hydroxylated (-111) surface of monoclinic HfO2 with 2.3 terminal and 2.3 bridging OH groups per nm², C atom (in C7H11HfN; bonded to H, 2 C and Hf; one of 5 alike) of the adsorbed product of the step O-H* + O-Hf(C5H5)(NMe2)2* → (O)2Hf(C5H5)(NMe2)* + HNMe2 (earlier: HfCp(NMe2)3 binds at O-H and loses NMe2 as HNMe2), coverage = 0.76/nm2 by PBEsol ΔSCF on r²SCAN+rVV10 geometries (remark: not checked against measurements; the product may have lower forms) => ΔEB(C 1s) vs. C bonded to H, 2 C and Hf in HfCp(NMe2)3(g) -0.43 eV
H⁺ elimination from C3H6⁺ in vacuum to yield CH3CCH2, parent molecule: propene by ωB97M-V//ωB97X-D3(BJ) (remark: not checked against measurements) => ΔE of dissociation at 0 K 8.57 eV
gas-phase dissociative electron attachment e⁻ + SiI(OMe)2 → SiI(OMe)⁻ + OCH3 by PBE0-D3(BJ)//ωB97X-D3(BJ) (remark: not checked against measurements) => reaction threshold energy from thermochemistry at 0 K 1.96 eV
bare α-Al2O3(0001), surface Al atom (bonded to 5 O; 1.5 Å below the adsorbate-free surface's top heavy atom; one of 2 alike) beside the adsorbed product of the step HfCl3* → HfCl2* + Cl* (earlier: HfCl4 dissociates at its bond to Cl), coverage 0.73 per nm² by HSE06 ΔSCF on r²SCAN+rVV10 geometries (remark: its lab check passed, but had no case like this; the product may have lower forms) => Al 2p3/2 binding energy shift relative to the substrate peak 0.23 eV
silver [Fm-3m, cubic], free-standing (111) nanofilm (thickness 0.71 nm), 3-layer slab by r2SCAN => geometry-optimised interlayer separation (layers 1 and 2 from the top) 2.352 angstrom, geometry-optimised interlayer separation (layers 2 and 3 from the top) 2.352 angstrom
amorphous InGaZnO4, Zn atom (neighbours O at 1.89, 1.93 and 1.99 Å; nearest metal Ga at 2.91 Å; 2.24 Å from the defect) at an O vacancy (charge +1; the missing O was bonded to 2 In, 1 Ga and 1 Zn; nearest metals In at 2.0 Å, Zn at 2.2 Å, Ga at 2.3 Å, In at 2.8 Å and Zn at 3.2 Å) by LAK on r²SCAN geometries (remark: a learned potential made the glass; it may ionize in a larger cell; this form is never the stable one in HSE06) => Ns↑ − Ns↓ in the atom's PAW sphere 0.012 electrons, p-orbital spin population in the atom's PAW sphere 0.020 electrons, d-projected spin population within the atomic PAW sphere 0.012 electrons
6-cation-layer free-standing (10-10) slab of hexagonal wurtzite ZnO (P63mc), 1 adsorbed NH3 per face in a 2×1 cell (34 Å²) by r²SCAN+rVV10 (remark: not checked against measurements; sensitive to the arrangement of H) => size of the vacuum-level shift from one face to the other 0.03 eV, ionisation potential shift relative to the clean slab (measured from the bulk valence band maximum, averaged over the two faces) -2.19 eV
V_O in a-In-Ga-Zn-O (In:Ga:Zn = 5:1:6), 162-atom cell, configuration 1 by r2SCAN (remark: a learned potential made the glass; not checked against measurements; the RPA puts such levels lower in energy) => defect level +2/0 below EC (positive = below the CBM), with each charge state at its minimum-energy site -0.66 eV
missing O atom near the interface of amorphous SiO2 with amorphous InGaZnO4, atomistic model 2, 5.2 Å deep in the a-InGaZnO4 layer measured from interface 1, bonded to 1 Ga, 1 In and 2 Zn by HSE06 (remark: one site in one model; a metastable level; the glass itself may hold the carrier; not converged with the cell's size; this method missed its lab check) => Franck–Condon (vertical) transition level from charge +1 to 0, above Ev of a-InGaZnO4 3.03 eV, Franck-Condon relaxation energy in charge state 0 after the vertical transition from +1 0.99 eV, Franck–Condon (vertical) transition level from charge 0 to +1, above Ev of a-InGaZnO4 0.90 eV, Franck-Condon relaxation energy in charge state +1 after the vertical transition from 0 1.14 eV, ΔQ (+1/0) 4.5 amu^½ Å
the reaction 2 NiCp2(g) + SiH3N(CH3)2(g) → Ni2Si(s) + 4 CpH(g) + CH3NCH2(g) by optB88-vdW//rev-vdW-DF2 (remark: this method missed its lab check, putting depositions too far uphill) => ΔE_elec of reaction -1.96 eV, ΔG at 200 °C with each gas at 1 bar -3.31 eV, ΔG at 300 °C with each gas at 1 bar -3.60 eV, ΔG at 400 °C with each gas at 1 bar -3.87 eV
zincblende GeSi [F-43m, cubic], Ba_Si by r²SCAN with HSE06 band edges (remark: not converged with the cell's size) => (0/-) level relative to the valence band maximum 0.75 eV, (0/-) level's depth below the conduction band minimum 0.34 eV
freestanding Hf0.5Zr0.5O2 membrane with (001) faces and 6 cation layers, derived from the tetragonal P42/nmc polymorph, indices based on a 3.6 × 3.6 × 5.2 Å unit cell, layered Hf/Zr ordering, 1 adsorbed NH3 per face, 26 Å² surface cell by r²SCAN on r²SCAN+rVV10 geometries (remark: not checked against measurements; the film left that phase as it relaxed, and what it became depends on the search) => surface excess energy per unit area relative to the parent crystal and gaseous NH3 at 0 K, averaged over both sides 0.496 J/m^2, ΔE vs. bulk m-phase (P21/c) and free NH3 at 0 K 246.1 meV per cation, integral adsorption energy per NH3, starting from the uncovered film (negative for exothermic uptake) -1.488 eV
gas-phase dissociative ionization e⁻ + MeSH → CH2SH⁺ + H + 2 e⁻, parent molecule: methanethiol by ωB97M-V//ωB97X-D3(BJ) (remark: not checked against measurements) => reaction threshold energy from thermochemistry at 0 K 11.52 eV
bare W(110), reaction [C4H10N]* + Hf(NMe2)4 → NMe2* + [C4H10N]Hf(NMe2)3 (Hf(NMe2)4 = tetrakis(dimethylamido)hafnium) at a full inhibitor layer of butylamine (bound by BuNH2 → C4H10N* + ½ H2; 6.1 per nm²), 1.48 nm² cell, gas at 10 Pa by transition-state theory on rev-vdW-DF2//r²SCAN+rVV10 (remark: not checked against measurements; an inhibitor lifts off the surface, over an unknown barrier; from a constrained structure, not a true saddle; the final products' energy is unknown; with estimated vibrations) => log10(r_net / s⁻¹) per site at 150 °C, competing reactions neglected -96.4, log10(r_net / s⁻¹) per site at 250 °C, competing reactions neglected -79.3, log10(r_net / s⁻¹) per site at 350 °C, competing reactions neglected -67.6
the bcc W(110) / 4 atomic planes of bcc Ta(110) / bcc W(110) junction, listed from the bottom up, strained by up to 2.7%, close-packed rows parallel by r2SCAN (remark: an idealized interface) => interlayer distance between Ta and the upper W 2.28 angstrom, minimum Ta–W distance between the Ta and the top W 2.79 angstrom
interstitial B at the Σ3 (111)[1-10] symmetric tilt grain boundary in fluorite NiSi2, area per solute atom of 0.88 nm² by RPBE (remark: not checked against measurements) => E_seg,min (bulk interstitial reference in NiSi2, negative = bound) -2.91 eV
charge-compensated La-doped tetragonal Hf0.5Zr0.5O2 (P42/nmc) with La on 6.25% of cation sites and vacancies on 1.56% of O sites, εxx = εyy = 0% referred to the polar phase's (111) plane, this phase's own lowest-energy orientation, one SQS realization, Hf15Zr15La2O63 by LDA (remark: not checked against measurements; the tetragonal cell is distorted, and is tetragonal only on average) => average high-frequency dielectric constant ε∞ 5.33
single Cu atom adsorbed on monolayer MoSe2 by transition-state theory on PBEsol with r²SCAN+rVV10's prefactor (remark: the same calculation in r2SCAN+rVV10 missed its lab check on barriers) => jump rate per path along the easiest diffusion direction at 25 °C 1.7e+07 s⁻¹, jump rate per path along the easiest diffusion direction at 100 °C 2.1e+08 s⁻¹, jump rate per path along the easiest diffusion direction at 250 °C 3.8e+09 s⁻¹, jump rate per path along the easiest diffusion direction at 400 °C 1.9e+10 s⁻¹
dehydrated amorphous SiO2 surface exposing strained silicon atoms and bearing 1.4 free OH groups per square nanometer, surface Si atom (bonded to 3 O, and to O of the adsorbate; 1.5 Å below the adsorbate-free surface's top heavy atom) beside reacted Si(OEt)4 (split into C6H15O3Si (on O) and C2H5O (on Si)), coverage = 0.69/nm2 by r²SCAN ΔSCF on r²SCAN+rVV10 geometries (remark: its lab check passed, but had no case like this; one small patch, and a learned potential made the glass; the surface is metastable, as it has a lower form; other products may be lower) => Si 2p3/2 core ionization energy (relative to the vacuum level of the surface with no adsorbate, calibrated using one experimental peak) 109.03 eV, Si 2p3/2 binding energy shift relative to the substrate peak 0.22 eV, initial-state term of ΔEB(Si 2p3/2) relative to the substrate line 0.33 eV, final-state contribution to the Si 2p3/2 core-level shift relative to the substrate peak -0.11 eV
formation of AlH3* and N(CH3)3* from AlH3(N(CH3)3)* on the (111)-oriented Ni surface by r²SCAN+rVV10//rev-vdW-DF2 (remark: the same calculation in rev-vdW-DF2 missed its lab check; it probably has a faster way to split; no saddle, and the path may rise further) => top of the proposed energy profile, referenced to the adsorbed reactant 1.75 eV, maximum energy along the proposed reaction path, relative to the gas-phase reactant -1.51 eV
Cu-doped (11-21)[1-100] symmetric tilt grain boundary in hcp Ru, solute coverage 1.19 atoms/nm² by PBEsol (remark: the same calculation in r2SCAN missed its lab check) => min. E_seg, E(most stable segregation site) − E(most stable site in bulk Ru) -0.56 eV
BuNH2 adsorbed on bare Co(0001), not dissociated, surface concentration 1.19E14 cm-2 by r²SCAN+rVV10 => minimum N-Co distance between adsorbate N and surface Co 2.10 angstrom, largest change in d(C–N) from the free to the adsorbed molecule 0.023 angstrom, largest C-C bond length change upon adsorption -0.012 angstrom
cesium–lutetium neutral-atom pair in isolation, lowest state found, referenced to the free atoms by scalar-relativistic MP2 (remark: not checked against measurements) => E_int at R = 0.4 Å 8385.1 eV, E_int at R = 0.7 Å 1273.8 eV, E_int at R = 0.8 Å 753.0 eV, E_int at R = 0.9 Å 468.2 eV, E_int at R = 1 Å 303.0 eV, E_int at R = 1.1 Å 200.3 eV
free-standing (101)-cut membrane of rutile-structured SnO2 (P42/mnm) comprising 6 cationic layers, 3 HF adsorbed on each surface per 27 Å² cell by r²SCAN+rVV10 (remark: not checked against measurements; some molecules are loosely bound and turn easily; sensitive to the arrangement of H) => size of the vacuum-level shift from one face to the other 0.00 eV, ionisation potential shift relative to the clean slab (measured from the bulk valence band maximum, averaged over the two faces) 1.06 eV